Computed values

We ran PBEsol on HSE06 geometries on a N dopant on an O site neighboring a N dopant on an O site in alpha-quartz GeO2 (charge +1, spin 1/2, about C1 symmetry, nucleus: O with 2 Ge at 1.73 to 1.74 Å, 3.84 Å from the atom with the most spin) and found that its isotropic ¹⁷O hyperfine coupling a is -2.70 MHz, its axial ¹⁷O hyperfine coupling b (A∥ = a + 2b) is -3.50 MHz, its quadrupole coupling eQVzz/h of ¹⁷O is -7.50 MHz and its net spin on the atom (in its Voronoi cell) is 0.020 electrons.
When a W dopant on a Hf site in HfZrO4 in Pc, No. 7 (polar orthorhombic phase, Hf and Zr in alternate (001) planes, charge -1, spin 3/2, about C1 symmetry, nucleus: O with 2 Zr at 2.11 to 2.24 Å, 1 W at 2.21 Å and 1 Hf at 2.24 Å, 2.21 Å from the atom with the most spin) is calculated with PBEsol on HSE06 geometries, the isotropic ¹⁷O hyperfine coupling a is -2.94 MHz, the axial ¹⁷O hyperfine coupling b (A∥ = a + 2b) is 1.43 MHz, the quadrupole coupling eQVzz/h of ¹⁷O is -1.83 MHz and the net spin on the atom (in its Voronoi cell) is 0.078 electrons.
We ran PBEsol on HSE06 geometries on a Mo dopant on a Ga site in beta-Ga2O3 (charge +2, spin 1/2, on the Ga site with 6 O at a mean 2.00 Å, about Cs symmetry, nucleus: O with 1 Mo at 1.91 Å and 2 Ga at 1.93 Å, 1.91 Å from the atom with the most spin) and found that its isotropic ¹⁷O hyperfine coupling a is 2.24 MHz, its axial ¹⁷O hyperfine coupling b (A∥ = a + 2b) is 1.81 MHz, its quadrupole coupling eQVzz/h of ¹⁷O is 3.54 MHz and its net spin on the atom (in its Voronoi cell) is -0.009 electrons.
We ran HSE06 on Li in an interstitial position neighboring a Ti dopant on a Hf site in monoclinic HfO2 in P21/c, No. 14 (charge -1, spin 1, about C1 symmetry, nucleus: O with 2 Hf at 2.00 to 2.02 Å and 1 Ti at 2.09 Å, 2.09 Å from the atom with the most spin) and found that its isotropic ¹⁷O hyperfine coupling a is 1.53 MHz, its axial ¹⁷O hyperfine coupling b (A∥ = a + 2b) is -0.75 MHz, its quadrupole coupling eQVzz/h of ¹⁷O is -0.72 MHz, its field-gradient asymmetry η is 0.27, its net spin on the atom (in its Voronoi cell) is 0.022 electrons and its net p spin on the atom (in its PAW sphere) is -0.003 electrons.
When an Ir dopant on a Zr site in baddeleyite (ZrO2) (charge +3, spin 2, about C1 symmetry, nucleus: O with 1 Ir at 1.88 Å and 2 Zr at 2.26 to 2.48 Å, 1.88 Å from the atom with the most spin) is calculated with HSE06, the isotropic ¹⁷O hyperfine coupling a is -9.02 MHz, the axial ¹⁷O hyperfine coupling b (A∥ = a + 2b) is 8.46 MHz, the quadrupole coupling eQVzz/h of ¹⁷O is -4.70 MHz, the field-gradient asymmetry η is 0.07, the net spin on the atom (in its Voronoi cell) is 0.396 electrons and the net s spin on the atom (in its PAW sphere) is 0.007 electrons.
When an Ir dopant on a Ti site in rutile (TiO2) (charge +2, spin 3/2, about D2h symmetry, nucleus: O with 3 Ti at 1.93 to 2.00 Å, 4.56 Å from the atom with the most spin, mean of 8 alike) is calculated with r²SCAN on HSE06 geometries (remark: in a test radical the isotropic part was over 25% off the all-electron value), the isotropic ¹⁷O hyperfine coupling a is -0.32 MHz and the axial ¹⁷O hyperfine coupling b (A∥ = a + 2b) is -0.44 MHz.
We ran HSE06 on a C dopant on an O site neighboring a C dopant on an O site in α-Al2O3 in R-3c, No. 167 (charge -1, spin 1/2, about C1 symmetry, nucleus: O with 4 Al at 1.83 to 2.10 Å, 3.56 Å from the atom with the most spin) and found that its isotropic ¹⁷O hyperfine coupling a is -10.1 MHz, its axial ¹⁷O hyperfine coupling b (A∥ = a + 2b) is -1.90 MHz, its net spin on the atom (in its Voronoi cell) is 0.013 electrons, its net s spin on the atom (in its PAW sphere) is 0.001 electrons and its net p spin on the atom (in its PAW sphere) is 0.008 electrons.
We ran HSE06 on a native O interstitial neighboring a Zr dopant on a La site in hexagonal La2O3 in P-3m1, No. 164 (charge +2, spin 1/2, about C1 symmetry, nucleus: O with 4 La at 2.37 to 2.40 Å, 2.76 Å from the atom with the most spin) and found that its isotropic ¹⁷O hyperfine coupling a is -5.80 MHz, its axial ¹⁷O hyperfine coupling b (A∥ = a + 2b) is -6.10 MHz, its quadrupole coupling eQVzz/h of ¹⁷O is -0.41 MHz, its field-gradient asymmetry η is 0.31, its net spin on the atom (in its Voronoi cell) is 0.034 electrons and its net s spin on the atom (in its PAW sphere) is 0.001 electrons.
We ran HSE06 on a Zr dopant on an Y site neighboring a Zr dopant on an Y site in cubic Y2O3 (charge -1, spin 1/2, on the Y site with 6 O at a mean 2.28 Å and the Y site with 6 O at a mean 2.28 Å, about C1 symmetry, nucleus: O with 4 Y at 2.24 to 2.34 Å, 4.05 Å from the atom with the most spin) and found that its isotropic ¹⁷O hyperfine coupling a is -9.82 MHz, its axial ¹⁷O hyperfine coupling b (A∥ = a + 2b) is -2.25 MHz, its quadrupole coupling eQVzz/h of ¹⁷O is -0.78 MHz, its field-gradient asymmetry η is 0.86, its net spin on the atom (in its Voronoi cell) is 0.041 electrons and its net s spin on the atom (in its PAW sphere) is 0.001 electrons.
We ran PBEsol on HSE06 geometries on a Cd dopant on a Si site in low quartz (SiO2) (charge +1, spin 3/2, about C1 symmetry, nucleus: O with 1 Si at 1.59 Å and 1 Cd at 2.02 Å, 2.58 Å from the atom with the most spin) (remark: a lower, rearranged state exists) and found that its isotropic ¹⁷O hyperfine coupling a is -14.3 MHz, its axial ¹⁷O hyperfine coupling b (A∥ = a + 2b) is -10.1 MHz, its quadrupole coupling eQVzz/h of ¹⁷O is 2.72 MHz and its net spin on the atom (in its Voronoi cell) is 0.235 electrons.
We ran HSE06 on a La dopant on a Hf site neighboring a La dopant on a Hf site in zircon-type HfSiO4 (charge 0, spin 1, about C1 symmetry, nucleus: O with 1 Si at 1.65 Å and 2 Hf at 2.17 to 2.29 Å, 2.26 Å from the atom with the most spin) (remark: the defect's images may have set the spin's place) and found that its isotropic ¹⁷O hyperfine coupling a is -25.7 MHz, its axial ¹⁷O hyperfine coupling b (A∥ = a + 2b) is -26.9 MHz, its quadrupole coupling eQVzz/h of ¹⁷O is 3.96 MHz, its field-gradient asymmetry η is 0.83, its net spin on the atom (in its Voronoi cell) is 0.321 electrons and its net s spin on the atom (in its PAW sphere) is 0.009 electrons.